Computed values

the reaction CH3CH(CH3)OH* → CH3CH(CH3)O* + H* on Ru(0001) precovered with 1.3 dmbd per nm² (1.59 nm² cell, dmbd: 2,3-dimethylbutadiene) was studied in harmonic transition-state theory on RPBE//rev-vdW-DF2 (remark: may be too fast, as any rise to the separated fragments isn't counted; the reactant is unbound in this method, so this means little), where its log10 of the rate constant of the forward reaction in s⁻¹ at 200 °C equals 7.8, its log10 of the rate constant of the forward reaction in s⁻¹ at 300 °C equals 8.7 and its log10 of the rate constant of the forward reaction in s⁻¹ at 400 °C equals 9.4.

the reaction MoH2Cp2* → MoHCp2* + H* on Mo(111) was studied in harmonic transition-state theory on r2SCAN+rVV10//rev-vdW-DF2 (remark: the same calculation in rev-vdW-DF2 missed its lab check on barriers; an adsorbate's ring lies on the surface, and has nearly left its metal; it probably has a faster way to split), where its log10 of the rate constant of the forward reaction in s⁻¹ at 200 °C equals 13.0, its log10 of the rate constant of the forward reaction in s⁻¹ at 300 °C equals 13.1, its log10 of the rate constant of the forward reaction in s⁻¹ at 400 °C equals 13.1 and its log10 of the reverse reaction rate per site in s⁻¹ at unit coverages and 300 °C equals 12.8.

Within harmonic transition-state theory on optB88-vdW//rev-vdW-DF2, N₂H₄* decomposition to NH₂NH* + H* over Rh(211) in the presence of coadsorbed ethylcyclopentadienyl (EtCp) at 1.7 nm⁻² (1.78 nm² surface supercell) (remark: the same calculation in rev-vdW-DF2 missed its lab check on clean surfaces' barriers) is found to have a log10 of the rate constant of the forward reaction in s⁻¹ at 200 °C of 7.7, a log10 of the rate constant of the forward reaction in s⁻¹ at 300 °C of 8.7, a log10 of the rate constant of the forward reaction in s⁻¹ at 400 °C of 9.4 and a log10 of the reverse reaction rate per site in s⁻¹ at unit coverages and 300 °C of 4.0.